{"formula": "(100) NiAl5 surface", "sg": "C2/m, monoclinic", "case": "20.0 Å film", "xc": "PBEsol", "E_vac − E_F [eV]": 4.1}
{"formula": "Pt2Mo-type VNi2", "sg": "Immm", "case": "(001) surface, 11.3 Å film", "xc": "optB86b-vdW", "E_vac − E_F [eV]": 5.1}
{"formula": "Janus PtSSe", "case": "2D sheet, 5 layers", "xc": "PBE+D3(BJ)", "remark": "doubtful", "E_vac − E_F [eV]": 5.6}
{"formula": "PdNiSi2", "case": "slab cut parallel to the (010) plane, about 11 Å thick (on the ordered crystal's own axes)", "xc": "PBE", "E_vac − E_F [eV]": 4.6}
{"formula": "BiNbSe4", "case": "2D sheet", "xc": "HSE06", "E_vac − E_F [eV]": 5.7}
{"formula": "(010) ordered Ta0.6Nb0.4C surface", "sg": "Immm, orthorhombic", "case": "6.7 Å film", "xc": "PBE", "E_vac − E_F [eV]": 3.7}
{"formula": "Pt2Al3", "sg": "P-3m1", "case": "(10-10) surface, 3.6 Å film", "xc": "rSCAN", "E_vac − E_F [eV]": 4.7}
{"formula": "(010) WP2 surface", "sg": "Cmc2_1, orthorhombic", "case": "11.1 Å film", "xc": "LDA", "E_vac − E_F [eV]": 5.1}
{"formula": "ordered W0.5Mo0.5Te2", "case": "point defect Sb_Te (next to 2 Mo and 1 W) in a sheet, 1 in 24", "xc": "BLYP", "remark": "doubtful", "E_vac − E_F [eV]": 4.6}
{"formula": "TiCo2Hg", "sg": "Fm-3m", "case": "(110) surface, 8.6 Å film", "xc": "r²SCAN", "E_vac − E_F [eV]": 4.6}
{"formula": "TaNbN2", "sg": "Imm2", "case": "(010) surface, 5.7 Å film", "xc": "PBE", "E_vac − E_F [eV]": 4.8}
{"formula": "Ta", "sg": "Im-3m", "case": "(001) surface, 11.5 Å film", "xc": "rVV10", "E_vac − E_F [eV]": 4.2, "measured": "work function 4.15 eV (single crystal, (001) face)"}
{"formula": "CrTiCN", "sg": "P4/mmm", "case": "(110) surface, 4.2 Å film", "xc": "LDA", "remark": "doubtful", "E_vac − E_F [eV]": 3.9}
{"formula": "(100) ZrTiCoSi2 surface", "sg": "I-4m2, tetragonal", "case": "5.6 Å film", "xc": "PBEsol", "E_vac − E_F [eV]": 4.1}
{"formula": "(100) ThSb2 surface", "sg": "P4/nmm, tetragonal", "case": "4.4 Å film", "xc": "r²SCAN+rVV10", "E_vac − E_F [eV]": 5.1}
{"formula": "(110) ordered Zr0.5Ti0.5Si2 surface", "sg": "F222, orthorhombic", "case": "6.4 Å film", "xc": "LDA", "E_vac − E_F [eV]": 4.2}
{"formula": "Ir4Pd", "sg": "C2/m", "case": "(100) surface, 11.9 Å film", "xc": "PBE", "E_vac − E_F [eV]": 5.3}
{"formula": "VSe2", "case": "As substituting for Se in a sheet, 12.5% As", "xc": "rSCAN", "remark": "doubtful", "E_vac − E_F [eV]": 5.4}
{"formula": "(010) W2MoGe3Si3 surface", "sg": "Cm, monoclinic", "case": "9.3 Å film", "xc": "PBE", "E_vac − E_F [eV]": 4.4}
{"formula": "VO2", "case": "slab cut parallel to the (100) plane, about 11 Å thick", "xc": "r²SCAN", "E_vac − E_F [eV]": 5.8}
{"formula": "NiGe", "case": "slab cut parallel to the (100) plane, about 8 Å thick", "xc": "PBE+SOC", "E_vac − E_F [eV]": 4.4}
{"formula": "ordered Ta0.75Nb0.25S2", "sg": "P-3m1, trigonal", "case": "2D sheet, 2 layers", "xc": "r²SCAN+D3(BJ)", "E_vac − E_F [eV]": 5.3}
{"formula": "Ta3WMo2", "sg": "Amm2", "case": "(010) surface, 8.0 Å film", "xc": "r²SCAN", "E_vac − E_F [eV]": 3.9}
{"formula": "(010) HfIrSi2 surface", "sg": "Pmn2_1, orthorhombic", "case": "11.5 Å film", "xc": "PBEsol", "E_vac − E_F [eV]": 3.8}